Simulation summary

rev-vdW-DF2 predicts that the reaction Cu(acac)2* → Cu(acac)* + acac* on Al-terminated θ-CuAl2(001) precovered with 1.6 acac per nm² (1.83 nm² cell, acac: acetylacetonate) (remark: the barrier may be far too high, as the path may not begin at the reactant's lowest pose; the saddle has no imaginary mode on a rigid slab; the surface itself rearranges) has a transition-state Cu–O bond length for the bond being broken of 3.51 angstrom, a net Bader charge of the adsorbate at the transition state of -3.38 e and a zero-point energy correction to the forward activation energy of 0.03 eV.